[GGA-PBEsol] AlCuSeS (space group No. 81): mean electron effective mass = 0.16 m_e
[LMBJ] MgPbSeTe (space group No. 31): mean electron effective mass = 0.31 m_e